| Formula | Functional | Remark | Result |
|---|---|---|---|
| a-As₁₅Se₈₅ | r²SCAN+rVV10 | a learned potential made the glass | mean Born charge (As) 1.53 e; mean Born charge (Se) -0.26 e |
| a-B₀.₅₃Mg₀.₄₇OxNy (N/(N+O) = 0.32) | r²SCAN+rVV10 | a learned potential made the glass | electronic dielectric constant 2.95; static dielectric constant 8.68 |